monoclinic lanthanum scandium carbide LaScC2 (Pm) / r²SCAN+rVV10 (remark: the magnetic order is undecided) / largest atomic moment: 0.05 μB / magnetisation: 0.06 T / size of the spin polarisation at Fermi level: 14 %